Computed values

reaction ZrCl* → Zr* + Cl* on Si-terminated ZrSi2(021) (axes c < a < b)
functional: rev-vdW-DF2
Zr-Cl separation at the saddle point for the dissociating bond: 3.28 Å
rigid-slab imaginary frequency at the first-order saddle point, given as a positive number: 127 1/cm
net adsorbate charge at the transition state from Bader analysis: 0.39 e
ZPVE correction to the forward barrier height: -0.01 eV